Calculated properties

compound; symmetry; system; method; result
tetragonal PdTa(110) surface; P4/mmm; 11.8-Å-thick slab; SevenNet-0 (machine-learned potential); E_surf 1.69 J m-2
BaMgAg2V2O8; P-3; Sn substituting for V, 1 in 6; r²SCAN; "total magnetic moment per cell 1 Bohr magnetons; maximum local spin moment 0.271 Bohr magnetons"
YNi2SiP; I4mm; (100) surface, 5.8 Å film; r²SCAN; "avg. NN distance r_NN 2.355 angstrom; z_max − z_min of the slab's atomic positions 4.206 angstrom; smallest interatomic separation 2.164 angstrom"
tetragonal Ga12TiY3; P4/mmm; -; HSE; density of states within about 0.4 eV of the Fermi energy 0.351 states/eV per atom